Simulation summary

Zr2VS4 (C2/m, #12)
functional: r2SCAN
volume dependence of the magnetic moment, ∂ln m/∂ln V: 1.04
hydrostatic bulk modulus: 83.5 GPa

NiTeSe4 (C2/m, #12)
functional: r²SCAN+rVV10
volume dependence of the magnetic moment, ∂ln m/∂ln V: -4.23
hydrostatic bulk modulus: 37.0 GPa

Zr2TiInC (P4/mmm, #123)
functional: r2SCAN
volume dependence of the magnetic moment, ∂ln m/∂ln V: 2.55
hydrostatic bulk modulus: 139 GPa

MoFe4 (I4/m)
functional: r2SCAN
volume dependence of the magnetic moment, ∂ln m/∂ln V: 0.90
hydrostatic bulk modulus: 196 GPa